- tetragonal tantalum nitride Ta2N in I4_1/amd: PBEsol formation energy from the elements -0.98 eV atom⁻¹ [observed: Ta2N (phase not stated): formation enthalpy = -270.3 kJ/mol, or -0.93378 eV/atom (298.15 K)]